Compound & System & Theory & Remark & Result \\
\hline
amorphous In-Ga oxide (In:Ga = 2:1) & O atom (bonded to 3 In; 2.82 Å from the defect) at an O vacancy (charge 0; the missing O was bonded to 2 In and 1 Ga; nearest metals In at 1.7 Å, Ga at 1.9 Å, In at 2.4 Å, In at 3.4 Å and In at 3.4 Å) & r2SCAN & not checked against measurements; a learned potential made the glass; it may ionize in a larger cell; with the core hole its sign may differ & initial-state O 1s core-level binding energy shift relative to the O average in the defect-free film -0.67 eV; initial-state chemical shift of the O 1s XPS binding energy from the same atom's defect-free value -0.04 eV \\
structurally rearranged, initially clean (001) face of monoclinic ZrO$_{2}$ that has adsorbed 5.6 HCl molecules per square nanometer & cell area 1.07 nm² & r2SCAN+rVV10 & a rebuilt layer, which a real surface needn't reach & mean atoms-in-molecules (AIM) charge by Bader partitioning for added Cl with Zr coordination number 2 -0.70 e; d(Cl-Zr), mean for added Cl bonded to 2 Zr 2.760 Å \\
a-Ga$_{2}$O$_{3}$ & O atom (bonded to 3 Ga at 1.84 to 2.10 Å) (the lower in coupling of 2 such), defect-free, melt-quenched sample 7 & LAK on r2SCAN geometries & such values missed their lab check; a learned potential made the glass & ¹⁷O QCC (C_Q) 4.18 MHz \\
amorphous multicomponent oxide with In, Ga and Zn cations in a mole ratio of 2:3:1 & O atom (bonded to 2 In and 1 Ga at 1.86 to 2.09 Å), defect-free, melt-quenched sample 5 & LAK on r2SCAN geometries & such values missed their lab check; a learned potential made the glass & ¹⁷O QCC (C_Q) 5.38 MHz \\
4H-SiC(0001):OH, with a 1:1 ratio of OH to top-layer Si atoms & ordered monolayer of the aminosilane C10H16F9NSi (O-H* + R-SiMe2(NMe2) → O-SiMe2R* + HNMe2, R = 1H,1H,2H,2H-perfluorohexyl) & r2SCAN+rVV10 on rev-vdW-DF2 geometries & not checked against measurements; on the hexagonally stacked one of this polytype's two terraces; a small difference, which magnifies errors & incremental reaction energy per added molecule (2.04 → 2.44 nm⁻², negative if exothermic) 0.5 eV; incremental reaction energy per added molecule (2.44 → 3.05 nm⁻², negative if exothermic) -0.8 eV \\
the reaction SiCl2F2* → SiCl2F* + F* on Co/Si-terminated CoSi2(110) & - & harmonic transition-state theory on rev-vdW-DF2 & this method missed its lab check on barriers; DFT didn't follow the whole path & log10 of the rate constant of the forward reaction in s⁻¹ at 200 °C 2.9; log10 of the rate constant of the forward reaction in s⁻¹ at 300 °C 4.5; log10 of the rate constant of the forward reaction in s⁻¹ at 400 °C 5.6; log10 of the reverse rate constant in s⁻¹ at 300 °C, per site at unit coverages -0.3; base-10 logarithm of the reactive sticking coefficient at 300 °C -8.9 \\
Mn_Ni defect at the Σ9 (221)[1$\bar{1}$0] symmetric tilt GB in CsCl-type NiAl & with 1.35 solute atoms per square nanometre & PBEsol & not checked against measurements; a lower structure may exist & E$_{seg}$ at the most stable site vs. the same site type in bulk NiAl (negative if bound) -0.38 eV \\
gaseous n-C5H12 & name: pentane & binary-encounter-Bethe (BEB) theory on G0W0 levels//ωB97X-D3(BJ) & not checked against measurements & peak position of the electron-impact ionization cross section 72 eV \\
one H atom on free-standing monolayer h-BN with a six-atom hole (one ring) whose 6 rim atoms each carry one H & at the transition state for permeation & r2SCAN+rVV10 & a lower path may be missing; changing places with one of the sheet's atoms may be far easier; changing places with one of the sheet's atoms is probably far easier & calculated E$_{gap}$(Γ) for a sheet supercell of 72 atoms 3.10 eV \\
amorphous GaZnO_x (Ga/Zn = 5/1) & metal with a share of the trapped electrons at an O vacancy holding one H (charge -1; with two electrons trapped on metals) & r2SCAN & such values missed their lab check; a learned potential made the glass; some sites include a lasting rearrangement of the glass & ⁷¹Ga mean absolute C_Q over 5 sites bonded to 4 O 20.2 MHz \\
the reaction AlH(CH3)Cl* → AlH(CH3)* + Cl* on Al-terminated Ni2Al3(10-11) & - & r2SCAN+rVV10//rev-vdW-DF2 & this method puts whole depositions too far uphill & energy of reaction with all species adsorbed separately -0.11 eV \\
aqueous-phase, H$_{3}$PO$_{4}$-facilitated hydrolysis of the B-N linkage in the B(NH$_{2}$)$_{2}$-NHB(NH$_{2}$)$_{2}$ cluster model of boron nitride & 3 additional explicit water molecules, 1 M etchant, associative mechanism & ωB97M-V/SMD//B3LYP-D4 & this method missed its lab check & ΔG(INT3, adduct) vs. separated reactants at 25 °C -54.2 kJ/mol; Gibbs free energy of the fourth transition state (3 H transfers) relative to the separated reactants at 25 °C 11.5 kJ/mol; G(INT4, adduct) − G(separated reactants) at 25 °C -38.7 kJ/mol; free energy of TS5 (B-N bond breaking) at 25 °C with respect to the separated reactants -2.7 kJ/mol; G$_{rel}$ of the product complex (25 °C, reference: infinitely separated reactants) -78.9 kJ/mol \\
(0001) surface of β-Si$_{3}$N$_{4}$ covered with NH$_{2}$ (6.0 nm⁻²) and NH (6.0 nm⁻²) & reaction N-GaMe2* + N2H4 → N-GaMe(NHNH2)* + CH4 (co-reactant's ligand exchange; following N-H* + GaMe3 → N-GaMe2* + CH4; the grafted Ga is bonded to one N and one NH2 of the surface), simulation cell of area 1.50 nm² & transition-state theory on HSE06-D3(BJ)//r2SCAN+rVV10 with a ωB97M-V cluster correction & r2SCAN+rVV10 missed its lab check on barriers & log_10 k(100 °C) for barrier crossing by the adsorbed reactant (k in s⁻¹) -7.9; log_10 k(200 °C) for barrier crossing by the adsorbed reactant (k in s⁻¹) -3.5; log_10 k(300 °C) for barrier crossing by the adsorbed reactant (k in s⁻¹) -0.5; log_10 k(400 °C) for barrier crossing by the adsorbed reactant (k in s⁻¹) 1.5 \\
fluorinated monoclinic HfO2(-111), with 18.3 F per nm² & surface Hf atom (bonded to 4 F and 4 O; 2.2 Å below the adsorbate-free surface's top heavy atom) beside intact adsorbed MoF6, coverage 0.76 per nm² & HSE06 ΔSCF on r2SCAN+rVV10 geometries & its lab check passed, but had no case like this; the surface is metastable, as it has a lower form; a bond of the surface opens; less sure for a transition metal in a compound & Hf 4f7/2 BE shift from the substrate signal 1.04 eV \\
HCOOH* + I* → HCOO* + HI* over Mo(321) at an I precoverage of 5.4 per nm² & A = 1.11 nm² & r2SCAN+rVV10//rev-vdW-DF2 & the same calculation in rev-vdW-DF2 missed its lab check on clean surfaces' barriers; the layer rearranges into a higher form than its reference, and a lower one may exist; the path's real top is probably higher; only an estimate, as no saddle converged; it binds differently on the clean surface & change in transition-state energy from the clean surface, with both energies relative to the gas 2.20 eV \\
dissociation of adsorbed SiCl$_{3}$OH into adsorbed SiCl$_{3}$ and OH on Si-terminated Mo$_{3}$Si(110) with 11.8 preadsorbed O atoms per nm² & A = 1.35 nm² & RPBE//rev-vdW-DF2 & the layer has a lower arrangement that the search missed; the surface itself rearranges; only an estimate, as no saddle converged & transition-state energy referenced to the vapor-phase reactant 2.42 eV; change in transition-state energy from the clean surface, with both energies relative to the gas 1.56 eV \\